{"formula": "reaction HCl* → Cl* + H* on Ru/Si-terminated CsCl-type RuSi(110) precovered with 3.1 Cl per nm²", "case": "periodic surface cell of 0.97 square nanometres", "xc": "harmonic transition-state theory on rev-vdW-DF2", "remark": "this method missed its lab check on clean surfaces' barriers; any barrier to entering the layer is left out", "log10 of the reaction probability per collision from the gas (300 °C, if the layer doesn't block it)": -0.3}
{"formula": "exchange reaction SiHCl3(g) + SiF4(g) → SiHCl2F(g) + SiClF3(g)", "xc": "transition-state theory with Eckart tunneling on r²SCAN-D4//ωB97X-D3(BJ)", "remark": "not checked against measurements", "log10 of the rate constant in cm³ molecule⁻¹ s⁻¹ (100 °C, high-pressure limit)": -36.5, "log10 of the rate constant in cm³ molecule⁻¹ s⁻¹ (200 °C, high-pressure limit)": -31.8, "log10 of the rate constant in cm³ molecule⁻¹ s⁻¹ (300 °C, high-pressure limit)": -28.7, "log10 of the rate constant in cm³ molecule⁻¹ s⁻¹ (400 °C, high-pressure limit)": -26.5}
{"formula": "W", "sg": "Im-3m", "case": "ordered alloy with La on 1 of 16 W sites, neutral W15La cell of symmetry Pm-3m, in tension along [100], other stresses relaxed", "xc": "DFT (r2SCAN)", "strain energy (at 15% tensile strain) [meV/atom]": 268.4}
{"formula": "hexagonal GaN", "case": "defect pair of manganese on the gallium site and germanium on the gallium site, charge 0, spin 5/2, about C1 symmetry, nucleus: Ge with 4 N at 1.83 to 1.89 Å, part of the defect, 3.21 Å from the atom with the most spin", "xc": "hybrid DFT (HSE06)", "remark": "the isotropic part lacks core polarization", "isotropic ⁷³Ge hyperfine coupling a [MHz]": -1.76, "axial ⁷³Ge hyperfine coupling b (A∥ = a + 2b) [MHz]": -0.08}
{"formula": "short-circuited capacitor of tetragonal P4mm PbZr0.5Ti0.5O3(001) with TiN(001) electrodes", "case": "17 cation planes thick, ending in (Zr,Ti)O2, ordered alloy, rock-salt TiN strained to fit the film, abrupt single-domain model", "xc": "PBEsol with a finer k-mesh on r²SCAN+rVV10 geometries", "remark": "the same calculation in r2SCAN+rVV10 missed its lab check; the electrode is strained by up to 5.5%; carriers spilled into the film in r2SCAN+rVV10, so barriers and fields reflect a pinned band edge, not the interface; includes any change in the interface's bonding", "change in the electron barrier on polarization switching (pointing away from the electrode minus toward it) [eV]": 0.51}
{"formula": "amorphous In-Ga-Zn-O (In:Ga:Zn = 1:3:2)", "case": "O atom (neighbours Ga at 1.86 Å (which has 4 O), Zn at 2.03 Å (4 O), Zn at 2.11 Å (4 O), In at 2.27 Å (6 O)), undefected host, quenched structure no. 8, broadening width 1 eV, energies corrected to reproduce the experimental peak in ZnO", "xc": "LAK with a full core hole on r²SCAN geometries", "remark": "such values missed their lab check; a learned potential made the glass", "onset of the O K-edge absorption (where the cross-section reaches 0.25 Mb) [eV]": 532.71, "centroid of the O K-edge absorption (over 528 to 548 eV) [eV]": 538.40, "peak energy of the O K-edge absorption (1st of 2 peaks) [eV]": 534.6, "peak energy of the O K-edge absorption (2nd of 2 peaks) [eV]": 545.5}
{"formula": "amorphous In-Zn oxide (In:Zn = 1:3)", "case": "O atom (bonded to 1 In and 3 Zn; 3.55 Å from the defect) at an O vacancy with one H 2.5 Å away (charge -1; as H on metal; the missing O was bonded to 1 In and 3 Zn; the metals nearest to the vacant site are Zn at 1.5 Å, Zn at 1.7 Å, In at 2.1 Å, Zn at 2.1 Å and Zn at 3.1 Å)", "xc": "DFT (r2SCAN)", "remark": "not checked against measurements; a learned potential made the glass; it may ionize in a larger cell; metals trap two of the electrons, and in HSE06 such forms are almost never as stable as charge +1; without the cell's charged background, about 0.2 eV higher per unit of positive charge; with the core hole its sign may differ", "initial-state O 1s binding-energy shift (relative to its element's mean in the defect-free film) [eV]": 0.04, "initial-state O 1s binding-energy shift (relative to the same atom without the defect) [eV]": -0.02}
{"formula": "ZnSnO3 (amorphous)", "case": "reaction Sn-O + H2O → Sn-OH + H-O of one molecule with one Sn-O bond, single 2.02 Å bond chosen for low E_TS, 5 O around the attacked Sn, 1 Zn and 2 Sn around the leaving O, whose other bonds make 117° and 141° with this one", "xc": "r²SCAN+rVV10", "remark": "this method missed its lab check on reaction energies; a learned potential made the glass; other bonds change too; the search is unsure in glasses with a metal; the energy may include a settling of the glass", "reaction energy (from the free gas and the empty glass, negative if favourable) [eV]": -0.07}
{"formula": "aqueous cleavage of the Sn-O bond of Sn(CH3)(OH)2-OSn(OH)2CH3 (a cluster model of a tin-oxo resist) by oxalic acid", "case": "3 additional explicit waters, etchant concentration 1 mol/L, via initial coordination of the entering group to the metal", "xc": "PBE0-D3(BJ)/SMD//B3LYP-D4", "remark": "this method missed its lab check; includes the metal's uptake of water; the metal may hold too few waters; forms with a further bridge, which can be much lower, were left out", "Gibbs energy of the reactant complex relative to the separated reactants (25 °C) [kJ/mol]": -35.3, "Gibbs energy of the first transition state relative to the separated reactants (Sn-O forms, 25 °C) [kJ/mol]": -2.3, "Gibbs energy of the first intermediate relative to the separated reactants (with the bond whole and a new group other than water on the metal, 25 °C) [kJ/mol]": -32.7, "Gibbs energy of the second intermediate relative to the separated reactants (with the bond whole and a new group other than water on the metal, 25 °C) [kJ/mol]": -74.5, "Gibbs energy of the third transition state relative to the separated reactants (Sn-O breaks, 25 °C) [kJ/mol]": -45.4, "Gibbs energy of the product complex relative to the separated reactants (25 °C) [kJ/mol]": -62.4}
{"formula": "diamond-cubic Ge", "case": "defect pair of oxygen at an interstitial site and a substitutional sulfur atom, at the measured lattice, charge +2, Cs symmetry, atom: the defect's S, with 4 Ge and 1 O as neighbours", "xc": "DFT (r2SCAN)", "single-atom (Einstein) wavenumber (stiffest axis, with all other atoms held) [cm-1]": 291, "single-atom (Einstein) wavenumber (middle axis, with all other atoms held) [cm-1]": 215, "single-atom (Einstein) wavenumber (softest axis, with all other atoms held) [cm-1]": 204}
{"formula": "SiO2(101) (α-cristobalite, 4.9 single silanols/nm²)", "case": "band of the symmetric N-C stretch of CH3 bonded to N (mixed with the rock of CH3 bonded to N; Si-N stretch of N bonded to two C and Si; the higher in wavenumber of 2 such; one mode per cell) at the reacting site after the step O-H* + SiMe2(NMe2)2 → O-SiMe(NMe2)2* + CH4, slab model with a cell area of 1.6 nm²", "xc": "DFT (PBEsol)", "remark": "not checked against measurements; the product may have lower forms", "infrared intensity (per cell, field normal to the surface) [km/mol]": 53}
{"formula": "NiGa(111) surface", "sg": "Pm-3m", "case": "16.6 Å thick slab, stepped cleavage, 4.07 × 7.05 Å surface cell, Ni atom 1.25 Å below the topmost atom", "xc": "DFT (r2SCAN)", "Bader charge [e]": -0.36, "shortest Ni-Ga distance [Å]": 2.451}
{"formula": "bare rutile TiO2(110)", "case": "ordered monolayer of the phosphonic acid C12H24F3O3P (R-PO(OH)2 → RPO3H* + H*, R = 12,12,12-trifluorododecyl, H* on a surface anion), 2.61 molecules per nm², 1 per cell", "xc": "rev-vdW-DF2", "remark": "not checked against measurements; sensitive to the slab's thickness", "reaction energy per molecule (from the uncoated surface and the gas, negative if favourable) [eV]": -3.55, "reaction energy per area (from the uncoated surface and the gas, negative if favourable) [eV/nm²]": -9.3}
{"formula": "pristine Mo(100) after an uptake of 20.2 F atoms nm⁻²", "case": "recoil ejection of F from the surface, T = 0 K, cell area A = 0.79 nm², outward recoil ⊥ surface, outermost F bound to 1 surface Mo", "xc": "RPBE on r²SCAN geometries", "remark": "the same calculation in r2SCAN missed its lab check on differences between elements' cohesive energies; may be of another electronic state than r2SCAN's; not converged with the k-mesh", "frozen-atom removal energy (to take neutral F far away with every atom frozen) [eV]": 5.61}
{"formula": "Ni diffusion along the Σ3(112)[1-10] symmetric tilt GB in fcc Al", "xc": "DFT (r2SCAN)", "remark": "this method missed its lab check; may depend on the cell's width", "activation energy including any defect formation (along [11-1]) [eV]": 1.59, "activation energy in the easiest direction minus the bulk's [eV]": -0.81, "activation energy in the easiest direction minus the bulk's, plus the segregation energy [eV]": -1.44}
{"formula": "bare alpha-Al2O3(0001)", "case": "reaction Al* + 2 Zn(CH3)2(g) → [2 Zn in Al's place, with 1 CH3 adsorbed]* + Al(CH3)3(g) at a top Al atom (originally bonded to 3 O), in-plane supercell area: 1.37 nm2", "xc": "r²SCAN+rVV10", "remark": "not checked against measurements", "reaction energy of the conversion [eV]": 1.07}
{"formula": "transition structure for gas-phase ligand exchange, MoF5 + SiH3N(CH3)2 → Mo(N(CH3)2)F4 + SiH3F", "case": "doublet pathway", "xc": "ωB97X-V", "Mo-F distance (breaking bond) [Å]": 2.13, "Mo-F Mayer bond order (breaking bond)": 0.35, "Si-N distance (breaking bond) [Å]": 2.07, "Si-N Mayer bond order (breaking bond)": 0.52, "Mo-N distance (forming bond) [Å]": 2.07, "Mo-N Mayer bond order (forming bond)": 0.74}
{"formula": "monoclinic ZrO2", "sg": "P21/c", "case": "defect pair of magnesium on the zirconium site and carbon on the oxygen site, charge -2, at a 3-fold site of O, C1 symmetry, local vibrational mode: the only one", "xc": "DFT (r2SCAN)", "remark": "its lab check passed, but had no case like this; may lie within the host's longitudinal optical band", "harmonic wavenumber [cm-1]": 818}
{"formula": "amorphous In-Ga-Zn-O (In:Ga:Zn = 3:1:1)", "case": "O atom (bonded to 4 In at 2.13 to 2.59 Å), quenched sample no. 8, free of defects", "xc": "HSE06 on r²SCAN geometries", "remark": "such values missed their lab check; a learned potential made the glass", "quadrupole coupling C_Q of ¹⁷O [MHz]": 4.53}
{"formula": "clean wz-ZnO(10-10) surface", "case": "C atom (in C9H24HfN3; bonded to 3 H and N; one of 3 alike) of the adsorbed product of the step Hf(NEtMe)4 → Hf(NEtMe)3* + NEtMe*, 0.75 nm⁻² coverage", "xc": "r²SCAN ΔSCF on r²SCAN+rVV10 geometries", "remark": "not checked against measurements; the product may have lower forms", "core-level C 1s binding-energy shift (relative to C bonded to 3 H and N in gaseous Hf(NEtMe)4, a mean over 4 such atoms) [eV]": -0.02, "initial-state part of the C 1s shift (relative to C bonded to 3 H and N in gaseous Hf(NEtMe)4, a mean over 4 such atoms) [eV]": 1.12, "final-state (screening) part of the C 1s shift (relative to C bonded to 3 H and N in gaseous Hf(NEtMe)4, a mean over 4 such atoms) [eV]": -1.14}
{"formula": "bixbyite In2O3", "case": "nitrogen at an interstitial site, charge +2, spin 1/2, about C1 symmetry, nucleus: In with 5 O at 2.08 to 2.20 Å, 3.49 Å from the atom with the most spin", "xc": "r²SCAN on HSE06 geometries", "quadrupole coupling eQVzz/h of ¹¹⁵In [MHz]": 141, "net spin on the atom (in its Voronoi cell) [electrons]": 0.002}
{"formula": "wurtzite AlN", "case": "manganese on the aluminum site, net charge: +2, number of unpaired electrons: 2", "xc": "PBEsol (partly with r²SCAN force constants) + T-matrix", "remark": "not checked against measurements; the defect's scattering is probably a little low; a charged defect's resonance can depend on the cell's size; leaves out scattering by the defect's spin or reorientation", "lowest resonant phonon-scattering frequency (sharp or broad, from the scattering phase shifts) [THz]": 6.2}
{"formula": "Cl-Si(100)(2×1) with one Si-Cl bond on each dimer atom", "case": "one impact of a neutral 50 eV Ar atom, incident at 55° from the normal, on a line that passes 0.91 Å from Cl 1.9 Å above the top and 1.65 Å from Si 1.2 Å below the top, slab at 0 K", "xc": "r²SCAN molecular dynamics", "remark": "one trajectory, not a mean", "greatest depth of the Ar (below the host's highest atom, negative above it) [Å]": 0.52, "closest approach of the projectile to any Cl atom [Å]": 1.51, "closest approach of the projectile to any Si atom [Å]": 2.12, "greatest recoil energy of any of the slab's Si atoms [eV]": 3.82, "greatest recoil energy of any of the slab's Cl atoms [eV]": 18.05}
{"formula": "Ga2O3", "sg": "R-3c", "case": "corundum phase, under uniaxial tensile stress in the [10-10] direction", "xc": "DFT (r2SCAN)", "remark": "this method missed its lab check", "ideal tensile strength (first peak of the true stress) [GPa]": 16.9, "ratio of the ideal strength to the Young's modulus": 0.056}